Calculated properties

DFT-PBEsol run on single Cu adatom on Mo(110) covered by one pseudomorphic W layer (remark: not checked against measurements; the added element's arrangement is assumed) finished: hopping diffusion barrier in the easiest direction = 0.336 eV
RPBE run on a single Ru adatom on Rh(111) (remark: the same calculation in r2SCAN+rVV10 missed its lab check on barriers; functionals disagree on its spin) finished: hopping diffusion barrier in the easiest direction = 0.179 eV
DFT-PBEsol run on Ru adatom on Ag(110) (remark: the same calculation in r2SCAN+rVV10 missed its lab check on barriers; the adatom is metastable, as it's lower once it enters or rearranges the surface) finished: hopping diffusion barrier in the easiest direction = 0.471 eV, hopping diffusion barrier in the second easiest direction = 1.934 eV, barrier for exchange with a surface atom = 0.331 eV
r2SCAN+rVV10 run on lone Cu adatom on an Zn-doped Cu(100) surface (1/4 of top-layer sites substituted) (remark: not checked against measurements; the added element's arrangement is assumed) finished: hopping diffusion barrier in the easiest direction = 0.605 eV, barrier for exchange with a surface atom = 0.734 eV
RPBE run on Mo adatom on Co(0001) (remark: the same calculation in r2SCAN+rVV10 missed its lab check on barriers; functionals disagree on its spin) finished: hopping diffusion barrier in the easiest direction = 0.306 eV
RPBE run on isolated Ti adatom on the clean (001) surface of tetragonal β-Mo2N-type W2N (remark: the same calculation in r2SCAN+rVV10 missed its lab check on barriers; the adatom is metastable, as it's lower once it enters or rearranges the surface; the surface is metastable, as it has a lower form) finished: hopping diffusion barrier in the easiest direction = 0.812 eV
RPBE run on isolated Cu adatom on W(110) whose top layer contains Ti at a fraction of 1/4 (remark: not checked against measurements; the added element's arrangement is assumed) finished: hopping diffusion barrier in the easiest direction = 0.454 eV
DFT-PBEsol run on isolated Cu adatom on Ta(110) under 1.5% biaxial tensile strain (remark: not checked against measurements) finished: hopping diffusion barrier in the easiest direction = 0.351 eV
r2SCAN+rVV10 run on Al adatom on Ru(0001) (remark: this method missed its lab check on barriers; the program warned about an electronic state) finished: hopping diffusion barrier in the easiest direction = 0.199 eV
RPBE run on a single Ir adatom on Ir(111) with Cr in a quarter of its top layer (remark: not checked against measurements; the program warned about an electronic state; the added element's arrangement is assumed) finished: hopping diffusion barrier in the easiest direction = 0.464 eV
r2SCAN+rVV10 run on Co adatom on Al(111) (remark: this method missed its lab check on barriers; functionals disagree on its spin) finished: hopping diffusion barrier in the easiest direction = 0.118 eV
DFT-PBEsol run on isolated Al adatom on Cl-passivated Si(111) with one Cl per top-layer Si atom (remark: the same calculation in r2SCAN+rVV10 missed its lab check on barriers) finished: hopping diffusion barrier in the easiest direction = 0.185 eV
rev-vdW-DF2 run on single In adatom on clean InP(110) (remark: the same calculation in r2SCAN+rVV10 missed its lab check on barriers) finished: hopping diffusion barrier in the easiest direction = 0.168 eV, hopping diffusion barrier in the second easiest direction = 0.498 eV